Calculated properties

rev-vdW-DF2//r²SCAN+rVV10 predicts that the removal of one surface atom as SiH2(g) on initially bare Si(111), with adatoms and rest atoms (2×2), after adsorbing 7.8 H per nm² (1.53 nm² cell) (remark: not checked against measurements; a rebuilt layer, which a real surface needn't reach; an upper bound) has a lowest removal energy found among the sites, with any ligands supplied by the surface of 4.37 eV.

rev-vdW-DF2//r²SCAN+rVV10 predicts that the removal of one surface atom as Al(g) on O-adsorbed Al(111) (θ = 14.5 O/nm², initially adsorbate-free surface) (0.83 nm² cell) (remark: not checked against measurements; an upper bound) has a lowest removal energy found among the sites, with any ligands supplied by the surface of 5.58 eV.